Calculated properties

DD-RSH-CAM predicts that S vacancy in BaAgSF (P4/nmm) (remark: further charges may be stable) has a (2+/+) double donor level above the valence band of 1.50 eV, a (2+/+) double donor level below the conduction band of 1.86 eV, a (+/0) donor level above the valence band of 1.51 eV and a (+/0) donor level below the conduction band of 1.85 eV. HSE06 predicts that α-SrAl2O4(001) (terminated by O over Al, from the bulk band edges) has a conduction band minimum below the vacuum level of 2.59 eV. r2SCAN+rVV10 with HSE06 band edges gives the Al vacancy in InAlTe3 (Cc) a (2-/3-) triple acceptor level above the valence band of 1.31 eV and a (2-/3-) triple acceptor level below the conduction band of 0.29 eV. r2SCAN predicts that the neutral Os vacancy in DyOs2Si2 (I4/mmm) (Os-rich limit) has a formation enthalpy of 1.95 eV.